Simulation summary

germanium (space group Fd3̄m), recoil event initiated on the germanium sublattice, bonded to 4 Ge, 144-atom cell at 0 K, kicked along [-0.04 -0.73 1], 35° from pointing at a bonded neighbour, on a line that passes 0.6 Å from the Ge atom 4.0 Å ahead, one trajectory after a recoil of 51.4 eV / r²SCAN molecular dynamics / number of vacant Ge sites left: 1 / number of atoms left out of place (interstitial, shifted or on another element's site): 1 / number of atoms that took a like atom's site: 5 / final distance of the struck atom from its site: 4.5 Å